Simulation summary

Q: What does r²SCAN give for Pd5Bi [Cmme]?
A: The maximum distance from Pd to its first-shell neighbors is 3.039 Å.

Task: estimate the r²SCAN result for Mn2Ni4PtPd intermetallic [Pmmm].
Answer: maximum distance from Pd to its first-shell neighbors 2.608 Å

Q: What does r²SCAN give for ordered Pd4Ga3Sn0.5Ge0.5 [R3] (under biaxial strain of +1% in the (0001) plane) (remark: doubtful)?
A: The maximum distance from Pd to its first-shell neighbors is 3.163 Å.

Task: estimate the r²SCAN result for In4Pd6SnPb intermetallic [C2/m] (under biaxial strain of +0.5% in the (100) plane).
Answer: maximum distance from Pd to its first-shell neighbors 3.595 Å and lattice strain perpendicular to the (100) planes -0.548 %

Q: What does r²SCAN give for PtPd2Al intermetallic [Fmmm]?
A: The maximum distance from Pd to its first-shell neighbors is 3.087 Å.

Task: estimate the HSE06+D3 result for C6H12N2PdS4 [P-1] (under biaxial strain of -3% in the (100) plane).
Answer: maximum distance from Pd to its first-shell neighbors 2.329 Å and lattice strain perpendicular to the (100) planes 4.484 %

Task: estimate the r²SCAN result for BaAg2Pd [Cmcm] (-1.6% biaxial strain in the (100) plane).
Answer: maximum distance from Pd to its first-shell neighbors 3.320 Å and lattice strain perpendicular to the (100) planes 1.234 %

Task: estimate the GGA-PBEsol result for MnPd5 intermetallic [Amm2] (-0.75% strain applied along the [100] axis).
Answer: maximum distance from Pd to its first-shell neighbors 2.752 Å and mean lateral strain ε_lat 0.259 %

Task: estimate the r²SCAN result for VPd2 intermetallic [Immm] (under biaxial strain of -1% in the (010) plane).
Answer: maximum distance from Pd to its first-shell neighbors 2.752 Å and lattice strain perpendicular to the (010) planes 1.378 %

Q: What does r²SCAN give for Pd2Cu2Sn [C2/m] (+1% biaxial strain in the (001) plane)?
A: The maximum distance from Pd to its first-shell neighbors is 2.906 Å and the lattice strain perpendicular to the (001) planes is -1.790 %.

Q: What does r²SCAN give for Pd2B (palladium boride) [Pnnm] (under biaxial strain of +2.25% in the (001) plane)?
A: The maximum distance from Pd to its first-shell neighbors is 2.183 Å and the lattice strain perpendicular to the (001) planes is -2.299 %.